According to PBE+D3(BJ), Al4Te2SeS (P3m1) has a min. optical phonon freq. at Γ (imag. as negative) of 23.30 1/cm.
At the DFT-HSE06 level, P2Te3 (Pnma) shows a calculated electronic band gap of 0.4 eV.
According to rSCAN, BaSnCO (P3m1) has a calculated electronic band gap of 0.3 eV.
According to PBE+D3(BJ), WMoS2Se2 (Cm) (-0.5% isotropic strain within the (100) plane) has a longest center-to-vertex distance in the Mo coordination polyhedron of 2.525 Å and an ε⊥ (normal to the (100) plane) of 0.189 %.
According to DFT (LDA), TiSnSe4 (P2/m) (-1% isotropic strain within the (100) plane) has a density of states within about 0.2 eV of the Fermi energy of 0.293 states/eV per atom, an E(ε) − E(0) of 1.328 meV per atom and an average in-plane normal stress (+ tensile, − compressive) of -0.964 GPa.
At the MS2 level, Ba2SnTiO6 (P4/mmm) (at 4 GPa) shows a calculated electronic band gap of 2.3 eV.
At the DFT (LDA) level, ZrSiO4 (F-43m) shows a min. optical phonon freq. at Γ (imag. as negative) of 26.29 1/cm.
According to DFT (LDA), Sn2GeSiO8 (I-4) has an effective mass of electrons of 0.20 m0.